Calculated properties

bare Mo(110) versus amorphous Si3N4 with 4.3 NH2 and 4.3 NH per nm², initial uptake of Mo(CO)6 after the inhibitor CF3COOH (100 Pa; a layer with a one-molecule gap in each cell wherever it stays), precursor at 10 Pa | transition-state theory on optB88-vdW//r²SCAN+rVV10 (no better than guessing on published processes) (remark: r2SCAN+rVV10 missed its lab check on sticking probabilities; first steps on ideal surfaces, not a film's selectivity; one patch of a glass that a learned potential made; the slab has a lower form; this approach missed its lab check on selectivity; uptake on Mo(110) is rough; uptake on Si3N4 may be too high) | base-10 logarithm of the uptake rate on Mo(110) relative to Si3N4 at 150 °C 2.6 | base-10 logarithm of the uptake rate on Mo(110) relative to Si3N4 at 250 °C 2.4 | base-10 logarithm of the uptake rate on Mo(110) relative to Si3N4 at 350 °C 2.0